Computed values

RPBE//rev-vdW-DF2 run on CH3CH2CH2C adsorbed on Co/Si-terminated CoSi(100) (remark: the same calculation in rev-vdW-DF2 missed its lab check) finished: formation energy with CH4(g) and H2(g) as reference states = 4.26 eV
HISS run on N2 interstitial in amorphous InGaZnO4 with a low mass density of 5.53 g cm⁻³, averaged over sites bordering voids, Fermi level at the bottom of the conduction band, N2 gas as reference (remark: a learned potential made the glass; not checked against measurements; without dispersion) finished: formation energy in charge state 0 = 0.50 eV
HISS run on near-interfacial H_i defect in an a-Al2O3/a-InGaZn4O7 stack, d = 4.0 Å from interface 1 into a-Al2O3, bonding: 1 O (q = +1), 2 Al (q = -1), EF = VBM of a-InGaZn4O7, reference: molecular H2 (remark: one site in one model; not checked against measurements) finished: defect formation energy in charge state +1 = -3.43 eV, defect formation energy in charge state -1 = 5.27 eV
RPBE//rev-vdW-DF2 run on Ru(0001) with adsorbed cyclo-C(C)CCHCHCH (remark: the same calculation in rev-vdW-DF2 missed its lab check) finished: formation energy with CH4(g) and H2(g) as reference states = 8.22 eV
r2SCAN run on O vacancy occupied by two H in amorphous In-Ga-Zn oxide with In:Ga:Zn = 2:1:2, site mean, EF set to the CBM, μ values = ½E(O2) and ½E(H2) (remark: a learned potential made the glass; not checked against measurements) finished: formation energy in charge state +2 = 2.19 eV, formation energy in charge state 0 = 4.00 eV
optB88-vdW//rev-vdW-DF2 run on Al(C2H5)3Cl(ads) on Al3Ta(110) with Al termination (remark: the same calculation in rev-vdW-DF2 missed its lab check) finished: formation energy w.r.t. Al(s) + CH4(g) + HCl(g) + H2(g) = 1.24 eV
DD-PBE0 run on self-trapped holes (a peroxide at charge +2) in amorphous Ga-Zn oxide (Ga:Zn = 1:1), on atoms within a few Å of an O site at the top of the valence band, originally bonded to Zn at 1.86 Å, Ga at 1.97 Å, Zn at 2.01 Å, Zn at 2.01 Å, Fermi level at the conduction band minimum, against the perfect film (remark: a learned potential made the glass; not checked against measurements, and a related check on crystals missed; a single hole may be bound too weakly; one site in one model) finished: formation energy in charge state +1 = 2.70 eV
r2SCAN+rVV10//rev-vdW-DF2 run on AlF2(ads) on Mo(111) (remark: the same calculation in rev-vdW-DF2 missed its lab check) finished: E_form (ref. Al(s), HF(g), H2(g)) = -5.33 eV
HSE06 run on an O vacancy near the interface of amorphous Al2O3 on amorphous In3GaZn2O8, 2.0 Å into the amorphous Al2O3 from interface 1, at a site bonded to 2 Al + 1 In, Fermi level at the VBM of amorphous In3GaZn2O8, against O2 molecules (remark: one site in one model; includes a wider rearrangement of the stack; not converged with the cell's size; not checked against measurements) finished: defect formation energy in charge state +1 = 2.29 eV, defect formation energy in charge state 0 = 4.49 eV
RPBE//rev-vdW-DF2 run on CCN(ads) on Ir(211) (remark: the same calculation in rev-vdW-DF2 missed its lab check) finished: ΔEf (vs. CH4(g), NH3(g), H2(g)) = 4.38 eV
rev-vdW-DF2 run on Al(CH3CH(CH2)CH3)Cl adsorbed on Al/Ir-terminated IrAl(110) (remark: this method missed its lab check) finished: formation energy w.r.t. Al(s) + CH4(g) + HCl(g) + H2(g) = -0.64 eV
HSE06 run on interstitial N2 molecule in 2:1:1 amorphous In-Ga-Zn oxide (ratio In:Ga:Zn), vs. gas-phase N2, Fermi level set to the CB edge, site by a void, relaxed structure for q = 0: N2 molecule, r(N–Zn) = 2.24 Å at one end, no N–metal bond at the other (remark: a learned potential made the glass; not checked against measurements; without dispersion; one site in one model) finished: formation energy in charge state 0 = 1.60 eV
RPBE//rev-vdW-DF2 run on Ni(cyclo[CCHCHCHCH])Cp adsorbed on Al/Ni-terminated NiAl(110) (remark: the same calculation in rev-vdW-DF2 missed its lab check) finished: E_form (ref. Ni(s), CH4(g), H2(g)) = 14.01 eV
HSE06 (relaxed in HSE06) run on O interstitial in an amorphous In-Zn mixed oxide (In:Zn = 5:1 by moles of metal), at a site where it rests at charge 0 as a peroxide ion, with O bonded to In at 2.19 Å, In at 2.26 Å, In at 2.37 Å, and O bonded to In at 2.18 Å, Zn at 2.20 Å, In at 2.23 Å, Fermi level at the conduction band minimum, against ½O2 (remark: a learned potential made the glass; not checked against measurements, and a related check on crystals missed; one site in one model) finished: formation energy in charge state 0 = 0.64 eV, formation energy in charge state -2 = -0.45 eV
RPBE//rev-vdW-DF2 run on AlCl3I on Al-terminated gamma-TiAl(110) (remark: the same calculation in rev-vdW-DF2 missed its lab check; some starts fell apart, so it may be short-lived) finished: formation energy w.r.t. Al(s) + HCl(g) + HI(g) + H2(g) = -4.77 eV
HISS run on N occupying the oxygen site in amorphous 3:1:2 In-Ga-Zn oxide, O site, original bond lengths Ga–O 1.88 Å, Zn–O 2.01 Å, In–O 2.10 and 2.16 Å, EF at the CBM, referenced to ½N2 and ½O2 (remark: a learned potential made the glass; not checked against measurements, and a related check on crystals missed; one site in one model; may include the glass's own relaxation) finished: formation energy in charge state +1 = 4.75 eV, formation energy in charge state -1 = 3.31 eV